Calculations on conduction electrons in Y3GaS6 (Cmc21) with HSE06 + spin-orbit coupling yield a Seebeck coefficient α for a doping density of 1e+18/cm³ at room temperature of -567 uV/K, a Seebeck coefficient α for a doping density of 1e+19/cm³ at room temperature of -372 uV/K, a Seebeck coefficient α for a doping density of 1e+20/cm³ at room temperature of -195 uV/K and a Seebeck coefficient α for a doping density of 1e+21/cm³ at room temperature of -63 uV/K.